amorphous SiO2 with 4.1 OH per nm², etch step (*O)3SiF + FNO(g) → (*O)2SiF2 + *ONO (FNO breaking the Si-O back bond), at the Si that starts bonded to F at 1.58, O at 1.60, O at 1.61 and O at 1.63 Å, whose 1.60 Å bond breaks, 1.45 nm² cell by r²SCAN+rVV10 (remark: this method missed its lab check on barriers; a lower path may exist; one patch of a glass that a learned potential made; one site of one small amorphous model; the reference surface relaxed to a lower form; the surface is metastable, as it has a lower form) → activation energy from the adsorbed state 0.50 eV, ETS (relative to separated reactants) 0.00 eV, ΔE‡_rev 0.07 eV, overall forward barrier (maximum energy rise between any two states in reaction order) 0.50 eV
Si(001)-(2×1), bare except at the reaction site, reaction CH2* → CH* + H* (decomposition of an adsorbed fragment; the group's H moves to a surface Si atom that is bonded to its site) bridging neighbouring atoms of two dimers in one row (Si and Si), 2.36 nm² cell by RPBE//r²SCAN+rVV10 (remark: r2SCAN+rVV10 missed its lab check on barriers; a state with two lone dangling bonds may have a lower, spin-polarized form) → reaction barrier 1.85 eV, backward reaction barrier 1.15 eV